TiAl3-type Ga3Ta; r²SCAN; electron–phonon coupling constant times mean square phonon energy in r2SCAN: 49 meV²; electron-phonon-coupling-weighted log-average phonon energy: 15.7 meV
Ir2LiSi in Fm-3m; r²SCAN; electron–phonon coupling constant times mean square phonon energy in r2SCAN: 131 meV²; electron-phonon-coupling-weighted log-average phonon energy: 20.9 meV